DFT results

formula & system & theory & remark & net Bader charge of the titanium atom in the ground state [e] & Bader charge of Ti with the core hole (hole charge included) [e] \\
\hline
pristine TiN(100) & surface Ti atom (bonded to 5 N, and to Cl of the adsorbate; 0.1 Å below the adsorbate-free surface's top heavy atom; one of 2 alike) beside the adsorbed product of the step BCl3 → BCl2* + Cl*, surface coverage 0.86 nm⁻² & r2SCAN on r2SCAN+rVV10 geometries & the product may have lower forms & 1.84 & 1.46 \\